DFT results

RuOF4 on Zn/Ru(0001) at an Zn precoverage of 15.7 atoms/nm², 1.02 nm² surface supercell by rev-vdW-DF2 (remark: an adsorbed state may be short-lived) → shortest F–Zn bond length between adsorbate and surface 2.05 Å, shortest O–Zn bond length between adsorbate and surface 1.99 Å, longest ruthenium-fluorine bond length in the adsorbate 2.03 Å, Ru–O bond length in the adsorbate 1.92 Å